Within PBEsol on rescaled r²SCAN geometries, an O interstitial ($\mathrm{O_{i}}$) in NiAl (space group Pm-3m) (alternative low-energy configuration, O coordinated to 2 Al and 4 Ni, 1.43 Å from the closest Al site of the defect-free lattice) (remark: not checked against measurements) is found to have a ZPE-uncorrected site energy measured from the r2SCAN-preferred oxygen site (coordination of 2 Al and 2 Ni) of 0.13 eV.